First-principles data

We ran r²SCAN on a-InGaZnO4 (cooling rate 3 K/ps) (pristine structure) (remark: such values missed their lab check, which had only other elements; a learned potential made the glass) and found that its site-averaged absolute QCC (C_Q) of In-115, mean across 8 quenched structures is 206 MHz, its minimum over 8 quenched structures of the average absolute quadrupolar coupling C_Q for ¹¹⁵In is 181 MHz, its largest site-averaged ¹¹⁵In C_Q magnitude among 8 quenched models is 227 MHz and its 1σ spread of the average magnitude of the ¹¹⁵In nuclear quadrupole coupling constant (C_Q) over 8 quenched structures is 14 MHz.

We ran r²SCAN on Te on Ge's site at the 90° Shockley partial in Ge (space group Fd-3m) (Burgers vector 1/6⟨112⟩, line along ⟨110⟩, glide plane (111), core structure: glide set, with the double-period reconstruction, one defect per 16.1 Å of line) and found that its dNN(Te) at the dislocation core, q = +1 is 2.67 Å, its Löwdin charge on Te at the dislocation core in charge state +1 is 0.33 e, its Hirshfeld moment on the Te atom at the dislocation core (q = +1) is 0.08 μB, its distance r from the core center, most stable site, charge state +1 is 2.9 Å and its ΔV/V (Voronoi) of its most favorable site in the clean core (q = +1) is 3.1 %.

We ran r²SCAN on Sc on Hf's site next to interstitial Cu in monoclinic HfO2 (space group P21/c) (charge -2) (remark: such values missed their lab check) and found that its oxygen 1s initial-state core-level shift (CLS) in binding energy with respect to the pristine crystal, for the one atom with the lower value among 2 inequivalent types 1.6 Å from the center of the defect is -0.38 eV, its initial-state O 1s core-level shift (CLS, binding-energy scale) from pristine bulk for one atom in the shell 1.6 Å from the defect center, higher in value of the shell's 2 site classes is -0.06 eV, its initial-state shift in O 1s core-electron binding energy (ΔCEBE) from its perfect-crystal value, for a single atom 2.4 Å from the defect center is -0.52 eV, its initial-state shift in O 1s core-electron binding energy (ΔCEBE) from its perfect-crystal value, for a single atom 2.5 Å from the defect center is -0.53 eV, its initial-state shift in O 1s core-electron binding energy (ΔCEBE) from its perfect-crystal value, for a single atom 2.8 Å from the defect center is -0.51 eV and its initial-state shift in O 1s core-electron binding energy (ΔCEBE) from its perfect-crystal value, for a single atom 3.0 Å from the defect center is -0.25 eV.

When the reaction O-SiMe(OMe)2* + H2O → O-SiMe(OH)(OMe)* + MeOH (co-reactant's ligand exchange; following O-H* + SiMe(OMe)3 → O-SiMe(OMe)2* + MeOH; the grafted Si is bonded to one O of the surface) on α-cristobalite SiO2(101) with 4.9 single silanols per nm² (1.63 nm² cell) is calculated with transition-state theory on HSE06-D3(BJ)//r2SCAN+rVV10 (remark: r2SCAN+rVV10 missed its lab check on barriers; a higher saddle may lie on the way), the log10 of the first-order rate constant in s⁻¹ for barrier crossing from the adsorbed state at 300 °C is 0.3 and the log10 of the first-order rate constant in s⁻¹ for barrier crossing from the adsorbed state at 400 °C is 1.9.

We ran r2SCAN on HSE06 geometries on Si_Al-Si_Al in sapphire (Al2O3) (charge -1, spin 1/2, about C3 symmetry, nucleus: Si with 3 O at 1.63 Å and 1 Si at 2.15 Å, part of the defect, 2.15 Å from the atom with the most spin) (remark: this charge is never the stable one) and found that its site spin magnetisation (Voronoi-cell integration) is 0.004 electrons.

When V_N-In_Ga in hexagonal GaN (charge state +3) is calculated with r²SCAN, the q_Bader(Ga) averaged over 2 atoms 4.0 Å from the defect center is 1.61 e and the q_Bader(N) averaged over 2 atoms 4.1 Å from the defect center is -1.58 e.

When the dissociation of adsorbed N2O into adsorbed NO and N on O-precovered Rh(111) (9.9 O atoms per nm²) (surface cell area 1.01 nm²) is calculated with rev-vdW-DF2 (remark: the barrier may be far too high, as the path may not begin at the reactant's lowest pose; the layer rearranges into a higher form than its reference, and a lower one may exist; the search may have missed a lower arrangement of the layer; the saddle is mainly another motion than the bond's breaking), the length of the breaking N-N bond at the TS is 1.87 Å, the magnitude of the imaginary vibrational wavenumber at the saddle point, slab kept rigid is 27 cm-1, the Q_ads^TS (Bader, net) is -0.40 e and the ΔZPE‡ (forward) is -0.05 eV.

When P_N in β-Si3N4 (defect in charge state -2 on the 6h N site, P in off-site relaxation, free carriers not counted as phonon scatterers, 1×10²⁰ cm⁻³, directional average) is calculated with r2SCAN + T-matrix and Boltzmann transport (remark: this method missed its lab check on dopants that give free carriers; the defect's scattering is probably a little low; this method makes the pure crystal's conductivity far too high), the LTC at 300 K with a 20 nm boundary MFP is 15.5 W/(m·K), the LTC at 300 K with a 100 nm boundary MFP is 27.8 W/(m·K) and the LTC at 300 K with a 1000 nm boundary MFP is 48.7 W/(m·K).